rVV10 predicts that C6Al2Cl10N2S4 (P-1) (-2% uniaxial strain along [001]) has a hole eff. mass (directional harmonic avg.) of 2.295 mₑ, an elastic strain energy of 0.205 meV atom⁻¹ and a longitudinal stress in uniaxial tension (+) or compression (−) of -0.141 GPa.
WC gives CuAlS2 (copper aluminum sulfide) (R-3m) a hole eff. mass (directional harmonic avg.) of 0.702 mₑ. As measured, CuAlS2 (I-42d) has a hole mass of 1.1 m_e (single crystal, heavy holes, topmost valence band V1, from exciton translation mass 1.0-1.3, exciton reflectivity analysis).
HSE06 gives NaBiHf2O6 (C2/m) (lattice parameters set to NaBiTi2O6 values) (remark: doubtful) a hole eff. mass (directional harmonic avg.) of 2.087 mₑ.
r²SCAN+D3(BJ) predicts that As2S3 (diarsenic trisulfide) (Pnma) (lattice parameters set to As2Se3 values) has a hole eff. mass (directional harmonic avg.) of 1.622 mₑ.